Simulation summary

| formula | space group | theory | theoretical band gap E_g [eV] |
|---|---|---|---|
| Y2Sc5InN8 | Cmmm | HSE06 hybrid DFT | 1.5 |
| Sr3Hf2ZrO9 | P4/mmm | HSE06@PBE | 5.4 |